| formula | space group | system | method | remark | substitution energy E_sub [eV] |
|---|---|---|---|---|---|
| niobium telluride Nb5Te4 | I4/m | substitutional Ir on the Nb site (IrNb) (7-fold site), on 1 of 15 sublattice sites | DFT-HSE06 | - | 1.06 |
| SiN2 | Pa-3 | substitutional B on the N site (BN), on 1 of 16 sublattice sites | DFT-HSE06 | doubtful: two programs disagree under PBEsol | 4.40 |
| NaH3PNO3 | P63 | Ag substituting for Na, 1 in 6 | DFT-PBEsol | - | 3.65 |
| CuZnP2O7 | C2 | substitutional N on the O site (NO) (site 1 of 4), on 1 of 28 sublattice sites | SevenNet-l3i5 (machine-learned potential) | - | 3.83 |